formula	symmetry	functional	reflectance (450 nm) [%]	reflectance (550 nm) [%]	reflectance (633 nm) [%]	reflectance (650 nm) [%]
Al2MgSr	Cmcm	DFT-r2SCAN	63	59	61	62
Ba3CaAl8	R3m	DFT-r2SCAN	58	59	63	64
MnRu2V3	P4/mmm	DFT-r2SCAN	56	58	57	57
La2Pt3SnSi4	P-4m2	DFT-r2SCAN	47	50	47	48
GaMo5Ta6	Immm	DFT-r2SCAN	53	56	59	60
rock-salt HoTe	Fm-3m	r2SCAN+rVV10	10	32	50	53
BBiHf2	R-3m	DFT-r2SCAN	51	58	60	60
Au7In2Ge2	C2/m	DFT-r2SCAN	71	74	73	72